Simulation summary

SiO2 (P3_121) (low-quartz structure, stretched by the same strain along both in-plane axes of (11-20), thickness free to change) was studied in RPBE (remark: not checked against measurements; in r2SCAN an instability sets in before the peak; the crystal gives way abruptly), where its ideal biaxial strength (first peak of the true stress) equals 35.5 GPa and its engineering biaxial strain at the peak stress equals 22 %.
Si3N4 (P6_3/m) (β-Si3N4 structure, equibiaxial tensile strain in the (11-20) plane, out-of-plane lattice relaxed) was studied in DFT (r2SCAN) (remark: not checked against measurements; in r2SCAN an instability sets in before the peak; the crystal gives way abruptly), where its ideal biaxial strength (first peak of the true stress) equals 53.4 GPa and its engineering biaxial strain at the peak stress equals 20.5 %.